Computed values

| compound | symmetry | case | method | remark | result |
|---|---|---|---|---|---|
| gas-phase protolysis TaH2(NH2)Cp2 + NH3 → TaH(NH2)2Cp2 + H2 | - | - | transition-state theory with Eckart tunneling on ωB97M-V//ωB97X-D3(BJ) | this method missed its lab check on rates | common logarithm of the high-pressure limiting rate coefficient in cm³ molecule⁻¹ s⁻¹ at 100 °C -30.9; common logarithm of the high-pressure limiting rate coefficient in cm³ molecule⁻¹ s⁻¹ at 200 °C -27.1; common logarithm of the high-pressure limiting rate coefficient in cm³ molecule⁻¹ s⁻¹ at 300 °C -24.6; common logarithm of the high-pressure limiting rate coefficient in cm³ molecule⁻¹ s⁻¹ at 400 °C -22.8 |
| the reaction CH2NH2* → CH2* + NH2* on Ni/Si-terminated NiSi(010) (axes b < a < c) | - | - | optB88-vdW//rev-vdW-DF2 | the same calculation in rev-vdW-DF2 missed its lab check | activation energy from the adsorbed reactant 1.16 eV |
| Ga-Zn-O in the amorphous phase (Ga:Zn at. ratio 2:1) | - | Ga atom (bonded to 5 O at 1.89 to 1.98 Å), defect-free, quenched sample 3 | LAK on r2SCAN geometries | such values missed their lab check; a learned potential made the glass; the sign means little, as η is near 1 | C_Q(⁷¹Ga) 7.2 MHz |
| amorphous Ga-Zn oxide (Ga:Zn = 1:1) | - | O atom (of a hydroxyl; neighbours Zn at 1.91 Å (which has 4 O), Zn at 1.99 Å (3 O); H at 0.969 Å; 0.97 Å from the defect) at interstitial H (charge -1; as a hydroxyl; nearest metals Zn at 2.5 Å, Zn at 2.6 Å, Zn at 3.0 Å, Ga at 3.0 Å and Zn at 3.2 Å) | HSE06 ΔSCF on r2SCAN geometries | a learned potential made the glass; metals trap two of the electrons; without the cell's charged background, about 0.2 eV higher per unit of positive charge | O 1s binding energy relative to the average for oxygen in the defect-free film 1.04 eV |
| antimonselite (Sb₂Se₃) | - | Au_Sb, on the 4c site with 6 Se neighbours at a mean 2.95 Å | DD-RSH-CAM | a charge may not be stable; unreliable, as a larger cell changes the relaxation energy greatly | reorganisation energy λ for electron capture by a centre of charge -1 0.40 eV; average phonon energy for electron capture in charge state -1 12 meV |
| m-HfO₂ | - | Al_Hf–Ti_Hf pair, charge 0, spin 1/2, about C1 symmetry, nucleus: O with 1 Al at 2.10 Å, 1 Ti at 2.24 Å and 1 Hf at 2.26 Å, with the most spin | HSE06 hybrid DFT | a lower, rearranged state exists | isotropic ¹⁷O HFCC -50.3 MHz; A_dip(¹⁷O) (A∥ = A_iso + 2A_dip) -129 MHz; C_Q(¹⁷O) -14.4 MHz; electric field gradient asymmetry parameter 0.21; Voronoi spin population of the atom 0.892 electrons; site-projected net spin of s character (PAW sphere) 0.013 electrons |
| AlGa₃P₄ | P-43m | Crᵢ, an ordered alloy, in the growth that favours it most, with chemical potentials relative to the elements of -0.19 eV for Cr | r2SCAN with HSE06 band edges | a lower state may be missing; the defect may not keep this charge in a larger cell; an unsure finite-size correction; not checked against measurements | formation energy E_f of the defect with charge +3 for a Fermi level at the top of the valence band 1.20 eV |
| single adatom of Cr at a step of type A (square microfacet) on Pd(111) | - | - | transition-state theory on PBEsol | the same calculation in r2SCAN+rVV10 missed its lab check on barriers; only a scale, as the barrier is under 3 kT | terrace site-to-site jump frequency per path at 25 °C 1.1e+11 s⁻¹; terrace site-to-site jump frequency per path at 100 °C 2e+11 s⁻¹; terrace site-to-site jump frequency per path at 250 °C 4e+11 s⁻¹; terrace site-to-site jump frequency per path at 400 °C 5.9e+11 s⁻¹ |
| amorphous phase of In-Ga-Zn-O with 2:1:2 cation stoichiometry | - | Zn atom (bonded to 3 O; to 4 O without the defect; 1.73 Å from the defect) at an O vacancy with one H 3.5 Å away (charge -1; as H on metal; the missing O was bonded to 2 In and 1 Zn; the metals nearest to the vacant site are In at 1.6 Å, Zn at 1.7 Å, Zn at 1.8 Å, In at 3.6 Å and Zn at 4.0 Å) | HSE06 on r2SCAN geometries | such values missed their lab check; a learned potential made the glass; metals trap two of the electrons, and in HSE06 such forms are almost never as stable as charge +1 | zinc-67 quadrupolar coupling C_Q -19.8 MHz |
| an extra Sb atom in amorphous W50Si20N30 | - | relaxed from the largest voids, mean over sites | PBEsol on r2SCAN geometries | not checked against measurements; a learned potential made the glass; an estimate, as the glass settled further at some sites | E_sol vs. bulk Sb 1.04 eV |
| V_O near the interface of HfO₂/SiO₂ on Si₀.₇₅Ge₀.₂₅(001) pseudomorphically strained to Si | - | 2.6 Å into the amorphous SiO2 from interface 1, the upper (001) face of Si0.75Ge0.25 against SiO2, total charge 0, reaction: among the atoms of Si-Si + HF, a step that breaks F-H and forms Hf-O, O-Hf, Si-H and Si-F | HSE06 hybrid DFT | one path at one site in one model; a more direct path may be much lower; not checked against measurements | energy of the transition state with respect to the neutral site plus free HF 1.26 eV |
| SiH3SiH2SiH2 adsorbed on Ru/Si-terminated CsCl-type RuSi(110) precovered with 7.2 Cl per nm² | - | 0.97 nm² cell | rev-vdW-DF2 | the surface itself rearranges; the layer rearranges into a higher form than its reference, and a lower one may exist | nearest-neighbour Si_ads–Ru_surf distance 2.49 Å; nearest-neighbour H_ads–Ru_surf distance 1.67 Å; d_min(Si_ads-Si_surf) 2.88 Å; maximum Si-H bond length within the adsorbate 1.76 Å; d(Si–Si) in the adsorbate 2.39 Å |
| zinc-blende GaP | - | N_P–V_Ga pair, charge -2, spin 1/2, about C1 symmetry, nucleus: Ga with 4 P at 2.34 to 2.38 Å, 2.34 Å from the atom with the most spin | PBEsol on HSE06 geometries | - | Voronoi spin population of the atom 0.009 electrons |
| amorphous Ga-Zn oxide (Ga:Zn = 5:1) | - | Ga atom (neighbours O at 1.88, 1.92, 1.93, 1.94 and 1.97 Å; nearest metal Ga at 2.79 Å; 2.29 Å from the defect) at interstitial H (charge +1; as a hydroxyl; nearest metals Ga at 2.3 Å, Ga at 2.3 Å, Ga at 2.5 Å, Ga at 3.3 Å and Ga at 3.3 Å) | LAK on r2SCAN geometries | such values missed their lab check; a learned potential made the glass | C_Q(⁷¹Ga) 24.7 MHz; quadrupolar asymmetry parameter η_Q 0.48 |
| reaction MoCp(CO)2(NO)* → Mo(cyclo[CCHCHCHCH])(CO)2(NO)* + H* on Mo(110) precovered with 9.1 CO per nm² | - | 1.75 nm² cell | optB88-vdW//rev-vdW-DF2 | the same calculation in rev-vdW-DF2 missed its lab check on clean surfaces' barriers; the barrier may be too high, as the path starts above the reactants' lowest state; the layer rearranges into a higher form than its reference, and a lower one may exist; any barrier to entering the layer is left out | E_TS − E(gas-phase reactant) -2.02 eV |
| BN | F-43m | S_N–Si_B pair, charge 0, Cs symmetry, atom: the defect's Si, with 3 N, 1 B and 1 S as neighbours | RPBE at r2SCAN's lattice | may depend on the cell's size and k-points | Einstein wavenumber ν̃_E in the stiffest direction with the remaining atoms held fixed 692 cm⁻¹ |